Computed values

formula; symmetry; theory; remark; net magnetization [μ_B/atom]; experiment
SnGe3Te4; R3m, no. 160; r2SCAN+rVV10; -; 0.0; -
SiSeS; P2_1/c, no. 14; r2SCAN+rVV10; -; 0.0; -
NbFe3Ni12; P4/mmm; r2SCAN; the magnetic order is undecided; 0.0; -
W5Si3 (pentatungsten trisilicide); I4/mcm, no. 140; r2SCAN; -; 0.0; -
CuMg9O10; C2/m, no. 12; r2SCAN+U; -; 0.0; -
LiAgF4; C2/c; r2SCAN; -; 0.0; -
C38-type manganese aluminum germanide; -; r2SCAN; -; 0.8; saturation moment per atom = 0.567 μB (Cu2Sb type)
Ti4In2C; Pnnm, no. 58; r2SCAN; -; 0.0; -
Zn2Sn2As3P; C2, no. 5; r2SCAN; -; 0.0; -
GaV3O9; Cc, no. 9; r2SCAN+U+rVV10; -; 0.0; -
KLiBeH4; P6_3, no. 173; r2SCAN; -; 0.0; -
TiAl3C3; P63/mmc; r2SCAN; -; 0.0; -
KAg4F5; I4/m, no. 87; r2SCAN+rVV10; -; 0.0; -
BaAg2MnV2O8; P-3, no. 147; r2SCAN+U; the magnetic order is undecided; 0.4; -
Tl2Te3 (dithallium tritelluride); C2/c, no. 15; r2SCAN; -; 0.0; -
Ni2Te3O8; C2/c, no. 15; r2SCAN+U+rVV10; -; 0.0; -